{"formula": "chalcopyrite SnZnSb2", "xc": "WC", "volume [Å³/atom]": 30.8}
{"formula": "orthorhombic FeNb8", "sg": "Fmmm, No. 69", "xc": "HSEsol", "density of states within about 0.2 eV of the Fermi level [states/eV per atom]": 0.796}
{"formula": "orthorhombic Zn5CuHf6", "sg": "Immm, No. 71", "case": "(001)-oriented surface, 13.8 Å film", "xc": "HSE03", "work function [eV]": 4.39}
{"formula": "CoRhAs2", "sg": "P21/m", "xc": "OFR2", "remark": "doubtful: it includes the strain energy of another functional's geometry", "formation energy [eV/atom]": -0.39}
{"formula": "monoclinic TcSrO3", "sg": "C2/m, No. 12", "case": "(100)-oriented surface, 12.2 Å film", "xc": "r2SCAN+D3(BJ)-ATM", "ionization energy [eV]": 3.61}
{"formula": "Sr2Ag2In", "case": "(101) film, about 9 Å thick (on the ordered crystal's own axes)", "xc": "r2SCAN meta-GGA", "calculated band gap [eV]": 0.00}
{"formula": "tetragonal PtTi10Sb5", "sg": "I422, No. 97", "case": "point defect Ti_{Sb}[0] (next to 2 Pt and 8 Ti), 32-atom cell, from the pure elements", "xc": "DFT (PBEsol)", "formation energy [eV]": 1.06}
{"formula": "orthorhombic Ni12Co5Fe", "sg": "Cmmm, No. 65", "case": "(100)-oriented surface, 10.4 Å film", "xc": "r2SCAN+rVV10", "density of states within about 0.2 eV of the Fermi level [states/eV per atom]": 0.901, "spin polarisation near the Fermi level [%]": -73.96, "largest spin moment on one atom [μB]": 3.066}